DFT results

compound, system, functional, result
gaseous Ni(MeCp)2, name: bis(methylcyclopentadienyl)nickel, ωB97X-D3(BJ), zero-point energy 6.097 eV
gaseous RuOF3⁺, "triplet, cation of: trifluorooxoruthenium", ωB97X-D3(BJ), zero-point energy 0.279 eV; lowest normal-mode frequency (harmonic) 130 1/cm; highest harmonic frequency 1116 1/cm
gaseous BH3(PMe3), name: trihydrido(trimethylphosphine)boron, ωB97X-D3(BJ), zero-point energy 3.940 eV
gaseous SiH2(iPr)⁻, "singlet, anion of: dihydrido(isopropyl)silicon", ωB97X-D3(BJ), zero-point energy 2.921 eV
gaseous MoF4Cl, name: chlorotetrafluoromolybdenum, ωB97X-D3(BJ), zero-point energy 0.293 eV; lowest normal-mode frequency (harmonic) 104 1/cm; highest harmonic frequency 752 1/cm
gaseous InCl3, name: indium trichloride, ωB97X-D3(BJ), zero-point energy 0.092 eV
gaseous ScCl2(OEt)⁻, "doublet, anion of: dichloro(ethoxo)scandium", ωB97X-D3(BJ), zero-point energy 1.943 eV
gaseous SiF2(NEtMe), name: (ethylmethylamido)difluorosilicon, ωB97X-D3(BJ), zero-point energy 3.205 eV
gaseous Al(C5Me5)Me⁺, "singlet, cation of: methyl(pentamethylcyclopentadienyl)aluminium", ωB97X-D3(BJ), zero-point energy 7.105 eV
gaseous GeF4(PH3)⁻, "doublet, in loosely held pieces, anion of: tetrafluoro(phosphine)germanium", ωB97X-D3(BJ), zero-point energy 0.914 eV
gaseous RhCl(PF3)2, name: chlorobis(trifluorophosphine)rhodium, ωB97X-D3(BJ), zero-point energy 0.643 eV
gaseous GaMe2(NC4H8)⁺, "doublet, cation of: dimethyl(pyrrolidino)gallium", ωB97X-D3(BJ), zero-point energy 5.196 eV